Q: What does DFT (r2SCAN) give for RhBi2 on top of ZnO(000-1)?
A: The interfacial energy γ is 1.27 J/m^2.

Task: estimate the DFT (r2SCAN) result for NiSi on top of ZnSe(110).
Answer: interfacial energy γ 1.46 J/m^2

Q: What does DFT (r2SCAN) give for Hf2Ni on 4H-SiC(0001)?
A: The interfacial energy γ is 0.60 J/m^2.

Task: estimate the DFT (r2SCAN) result for La3S4 on top of InAlAs2(001).
Answer: interfacial energy γ 0.47 J/m^2

Q: What does DFT (r2SCAN) give for CaPb3 on ZnSe(001)?
A: The interfacial energy γ is -0.54 J/m^2.

Q: What does DFT (r2SCAN) give for TiSi2 on top of InAs(001)?
A: The interfacial energy γ is 1.09 J/m^2.

Q: What does DFT (r2SCAN) give for Hf on GaN(000-1)?
A: The interfacial energy γ is -4.46 J/m^2.

Q: What does DFT (r2SCAN) give for K on top of CdSe(000-1)?
A: The interfacial energy γ is -1.98 J/m^2.

Q: What does DFT (r2SCAN) give for YSi on Si(110), with segregated Sc?
A: The interfacial energy γ is 0.37 J/m^2.

Q: What does DFT (r2SCAN) give for ZrRu on top of In2AsP(001)?
A: The interfacial energy γ is -0.14 J/m^2.

Q: What does DFT (r2SCAN) give for Hf5Ga3 on top of ZnO(000-1)?
A: The interfacial energy γ is -4.03 J/m^2.

Task: estimate the DFT (r2SCAN) result for Zr2Si on Si(110), with segregated Pt.
Answer: interfacial energy γ 0.10 J/m^2